When an Os dopant on an In site in bixbyite diindium trioxide (charge +1, spin 1, on the In site with 6 O at a mean 2.18 Å, about Ci symmetry, nucleus: Os with 6 O at 1.99 to 2.05 Å, part of the defect and with the most spin) is calculated with DD-PBE0 on HSE06 geometries (remark: transition-metal guests' couplings missed their lab check; the orbital term is left out, and may be large; the isotropic part lacks core polarization), the Os-189 anisotropic HFCC b (A∥ = a + 2b) is 40.2 MHz.